Computed values

DFT (r2SCAN) predicts that Pt<sub>5</sub>Cu<sub>7</sub> (C222) has a bare plasma frequency ω<sub>pl</sub> of 4.58 eV, a √⟨v_F²⟩ of 5.79 ×10⁵ m/s, a ρλ of 14.6 ×10⁻¹⁶ Ω m², a minimum plasma frequency of 3.62 eV, a maximum Drude plasma frequency of 5.91 eV and a figure of merit ρλ along the optimal transport axis of 9.22 ×10⁻¹⁶ Ω m².

r2SCAN+rVV10 gives Ce<sub>4</sub>B<sub>4</sub>At<sub>5</sub> (C2/m) a net magnetic moment μ of 0.00 Bohr magnetons per atom.